Simulation summary

Crystal  Space group  System  Functional  Result  measured
monoclinic PdGa₁₅Ge₄Sb₈Te₄  Cm, monoclinic  (311̄) face  r2SCAN+rVV10  surface energy σ 0.7 J m⁻²  -
trigonal CrNbI₆  P3̄1m, trigonal  -  DFT (r2SCAN)  formation enthalpy -0.6 eV atom⁻¹  -
tetragonal ZrTi₂Ga₅  I4/mmm, tetragonal  (101) face  r2SCAN+rVV10  surface energy σ 1.8 J m⁻²  -
cubic double perovskite strontium aluminum tantalate  -  -  r2SCAN+rVV10  magnetic moment 0.0 Bohr magnetons per atom  -
monoclinic Ge₂Sb₂Se₅  P2₁/m, monoclinic  -  r2SCAN+rVV10  formation enthalpy -0.2 eV atom⁻¹  -
Sr4Ru4O11  Pm  neutral O vacancy, O-rich  DFT (r2SCAN)  E_f 1.8 eV  -
Yb3B5O12  Pmna  -  hybrid DFT (HSE06)  V/N 9 Å³/atom  -
AgHg2AlS4  Pmn21  neutral S vacancy  hybrid DFT (HSE06)  M_tot(with vacancy) − M_tot(pristine) 0.00 Bohr magnetons  -
tetragonal Fe₂WO₆  P4₂/mnm, tetragonal  -  DFT (r2SCAN)  formation enthalpy -1.9 eV atom⁻¹  -
monoclinic MnNi₃Ga  C2/c, monoclinic  -  DFT (r2SCAN)  compression modulus 174 GPa  -
spinel CdIn2O4  Fd-3m  -  r2SCAN+rVV10  electron effective mass 0.21 m₀  -
hexagonal Dy₃Al  P6₃/mmc, hexagonal  -  DFT (r2SCAN)  elongation of the equilibrium crystal habit 1.02; flatness of the Wulff polyhedron 1; largest {hkl} Wulff area fraction 46 %; weighted surface energy γ̄ (Wulff shape) 1.16 J m⁻²; nanoparticle formation energy (size 5 nm) -0.016 eV atom⁻¹; particle sphericity from the Wulff construction 0.97  -
orthorhombic BiInS₂  Cmcm, orthorhombic  (100) face  r2SCAN+rVV10  surface energy σ 0.3 J m⁻²  -
orthorhombic SrCuO₂  -  (010) face  r2SCAN+U  ionization potential 3.4 eV  -
Nb8Rh  R-3  (11-20) surface  DFT (r2SCAN)  surface energy σ 2.6 J m⁻²  -
orthorhombic Ca₃Ga₂O₆  Pmc2₁, orthorhombic  -  DFT (r2SCAN)  magnetic moment 0.0 Bohr magnetons per atom  -
monoclinic SrBi₂O₄  C2/m, monoclinic  -  r2SCAN+rVV10  magnetic moment 0.0 Bohr magnetons per atom  -
orthorhombic CsLaZnTe₃  Cmcm, orthorhombic  (010) face  HSE06, as a correction to r2SCAN+rVV10  HSE06-calculated ionization energy (IE) 3.49 eV; hybrid-functional (HSE06) electron affinity at the most stable facet 1.37 eV  -
tetragonal Ag₄Cd₃Al  P4/mmm, tetragonal  -  DFT (r2SCAN)  theoretical density 9.15 g/cm^3; decomposition energy ΔE_d (compound minus competing phases) 12 meV/atom; energy of cohesion 2.34 eV atom⁻¹; total density of states (TDOS) at E_F 0.24 per eV per atom  -
cubic LiPd₂Sn  Fm3̄m, cubic  (221) face  DFT (r2SCAN)  E_vac − E_F 3.9 eV  -
Ni3Ge2O5(OH)4  P31m  -  r2SCAN+U+rVV10  V/N 10 Å³/atom  -
cubic calcium metasilicate perovskite  Pm3̄m, cubic  (310) face  DFT (r2SCAN)  surface energy σ 1.3 J m⁻²  -
Zr3AlO  Cmcm  -  r2SCAN+rVV10  elongation of the equilibrium crystal habit 1.07; flatness of the Wulff polyhedron 1.06; largest {hkl} Wulff area fraction 25 %; weighted surface energy γ̄ (Wulff shape) 2.001 J m⁻²; nanoparticle formation energy (size 5 nm) -1.175 eV atom⁻¹; particle sphericity from the Wulff construction 0.95  -
ThFe5  P6/mmm  (11-20) surface  DFT (r2SCAN)  E_vac − E_F 3.7 eV  -
triclinic ordered AgCuAl₂Te₃.₇₅Se₀.₂₅  P1, triclinic  -  HSEsol  V/N 28 Å³/atom  -
Sc6Ni2Pd  Immm  -  DFT (r2SCAN)  G-modulus 27 GPa; Young modulus 74 GPa  -
tetragonal ordered AlAs₀.₅P₀.₅  P4̄m2, tetragonal  -  r2SCAN+rVV10  G-modulus 48 GPa; Young modulus 121 GPa  -
ZnSnF4  Pnna  -  r2SCAN+rVV10  theoretical density 5.32 g/cm^3; decomposition energy ΔE_d (compound minus competing phases) 23 meV/atom; energy of cohesion 3.96 eV atom⁻¹  -
ZrSi2O6  C2/c  -  DFT (r2SCAN)  theoretical density 3.50 g/cm^3; decomposition energy ΔE_d (compound minus competing phases) 58 meV/atom; energy of cohesion 6.79 eV atom⁻¹  -
tetragonal Ba₂HfS₄  I4/mmm, tetragonal  -  DD-r2SCANH with spin-orbit coupling  calculated bandgap 2.0 eV  -
orthorhombic Sm₄O₄Se₃  Amm2, orthorhombic  -  r2SCAN+rVV10  theoretical density 7.15 g/cm^3; decomposition energy ΔE_d (compound minus competing phases) -17 meV/atom  Sm4O4Se3 (phase not stated): density = 7.22 g/cm³ (X-ray density)
orthorhombic LaMgNi₂  Pnma, orthorhombic  (012) face, nonmagnetic calculation  DFT (r2SCAN)  E_vac − E_F 2.6 eV  -